DFT results

## (0001) face of wurtzite-structure ZnO after hydroxylation, carrying 5.6 OH bridges per nm², surface Zn atom (bonded to 5 O; 1.1 Å below the adsorbate-free surface's top heavy atom; one of 2 alike) beside intact adsorbed SiMe3(NMe2), adsorbate coverage of 0.92 per nm²
r2SCAN ΔSCF on r2SCAN+rVV10 geometries results
remark: its lab check passed, but had no case like this; the slab has an unscreened polarization field; the slab's own field lowers the top's lines by roughly 0.2 eV against the substrate's; its calibration, in a metal, may not carry over; a bond of the surface opens
Zn 2p3/2 BE (vs. E_vac of the adsorbate-free surface, one-point calibration to experiment): 1024.26 eV